DFT results

| compound | symmetry | case | method | remark | result |
|---|---|---|---|---|---|
| clean Ni(111) | - | ordered monolayer of the sulfonic acid C8H18O3S (R-SO3H → RSO3* + ½ H2, R = octyl), molecules packed at 3.21 per nm², 1 to a cell | optB88-vdW on rev-vdW-DF2 geometries | not checked against measurements; uncertain by about 0.2 μB | FM slab spin moment difference, coated minus uncoated 0.2 μB per molecule |
| zincblende AsGa | F-43m | (B_Ga–As_Ga) defect complex, charge +1, spin 1/2, about Cs symmetry, nucleus: Ga with 4 As at 2.45 to 2.46 Å, 10.52 Å from the atom with the most spin | hybrid DFT (HSE06) | - | spin density integrated over the atom's Voronoi cell 0.009 electrons; Ns↑ − Ns↓ in the atom's PAW sphere 0.003 electrons; atomic p spin population ρp (PAW sphere) 0.005 electrons |
| rutile GeO2 | - | Ga_Ge, charge 0, spin 1/2, about Cs symmetry, nucleus: O with 3 Ge at 1.86 to 1.92 Å, 2.66 Å from the atom with the most spin, mean of 2 alike | r2SCAN on HSE06 geometries | - | ¹⁷O quadrupole coupling constant 7.22 MHz; spin density integrated over the atom's Voronoi cell 0.027 electrons |
| bixbyite In2O3 | Ia-3 | Ru_In, 6-fold O-coordinated In site, mean distance 2.18 Å, total magnetic moment 2 μB for q = +1 and 1 μB for q = 0 | DFT (r2SCAN) | a real capture probably passes through an excited state; one charge would lose its carrier to a band; the host also self-traps holes; from an extrapolated curve; such barriers missed their lab check, and real ones can be far lower | ΔEb for hole capture, q = 0 (classical, from potential energy curves along the configuration coordinate) 0.86 eV; activation barrier for capture of a hole at charge 0, Marcus model 0.91 eV |
| dimer-reconstructed diamond(100)-(2×1) capped with one H per dimer atom | - | etch step (*C)2(*CH)CH + HF(g) → (*C)2(*CH)CF + H2(g) (HF replacing H), computational cell spanning 1.01 nm² in the surface plane | r2SCAN+rVV10 | charges from the smooth valence density | q_Bader(reacting C) at the TS 0.08 e; q_Bader(reacting F) at the TS -0.73 e |
| adsorbed MoO2Br2 on the Mo–Si-terminated t-MoSi2(110) surface (t = tetragonal) | - | - | RPBE//rev-vdW-DF2 | the same calculation in rev-vdW-DF2 missed its lab check | Ead (negative = bound) -2.15 eV; formation energy relative to Mo(s), HBr(g), H2O(g) and H2(g) -3.02 eV |
| monoclinic HfO2 | - | (V_O–Ba_Hf) defect complex, 3-fold Hf-coordinated O site, mean distance 2.08 Å, total magnetic moment 1 μB for q = -1 and 0 μB for q = -2 | HISS | such barriers missed their lab check, and real ones can be far lower | classical e⁻ capture barrier (CCD curve crossing, q_initial = -1) 0.01 eV; Marcus activation energy for electron capture by the defect in charge state -1 0.02 eV |
| CH3OH* → CH2OH* + H* on EtCp-precovered Rh(111) (1.9 EtCp/nm²) | - | 1.57 nm² of surface per periodic cell | r2SCAN+rVV10//rev-vdW-DF2 | the same calculation in rev-vdW-DF2 missed its lab check on clean surfaces' barriers; the slab's lower magnetic state isn't used; it binds differently on the clean surface; the clean surface's cell may differ in width | coverage-induced shift of the transition-state energy from its clean-surface value, both relative to the gas phase 0.37 eV |
| hydroxylated anatase TiO2 (001) facet with 4.7 singly coordinated OH groups per nm² | - | surface Ti atom (bonded to 6 O; 1.4 Å below the adsorbate-free surface's top heavy atom) beside intact adsorbed HfI4, 0.78 nm⁻² coverage | HSE06 ΔSCF on r2SCAN+rVV10 geometries | its lab check passed, but had no case like this; the real surface's full reconstruction is left out; less sure, as electrons probably drifted into a level that the hole pulls down; less sure for a transition metal in a compound | Ti 2p3/2 binding energy shift relative to the substrate peak -0.63 eV |
| cubic O3Sc2 | - | Fe_Sc, Wyckoff 8a site, 6-fold coordinated by O, mean neighbour distance 2.12 Å | hybrid DFT (HSE06) | less sure for a partly filled d or f shell; the host's gap may be too narrow; this method missed its lab check | (0/-) thermodynamic transition level above the valence band edge 3.44 eV; (0/-) thermodynamic transition level below the conduction band edge 2.27 eV |
| free-standing wz-ZnO(0001) (bulk space group P6_3mc, thickness of 7 cation layers) | - | 2×2 supercell, 2 × (OH⁻ on the +P face, H⁺ on the −P face), 1 Be_Zn per 36 Å² cell in the middle layers | PBEsol on r2SCAN+rVV10 geometries | not checked against measurements | solution energy (taking up wurtzite BeO and giving off wurtzite ZnO) 0.698 eV per Be |
| zincblende BP | - | W_B, uncharged, spin magnetic moment 1 μB | r2SCAN + T-matrix and Boltzmann transport | this method missed its lab check; leaves out scattering by the defect's spin or reorientation; rough, as its electronic state depends on the k-points; the force constants are rough; sensitive to a small gap between the defect's levels | lattice thermal conductivity κL (300 K, 1e17 defects/cm³) 464 W/m·K; lattice thermal conductivity at 300 K for a defect concentration of 1 × 10¹⁸ cm⁻³ 422 W/m·K; phonon contribution to the thermal conductivity at 300 K with 1 × 10¹⁹ defects per cm³ 283 W/m·K; phonon thermal conductivity at 300 K and a defect density of 1 × 10²⁰ cm⁻³ 104 W/m·K |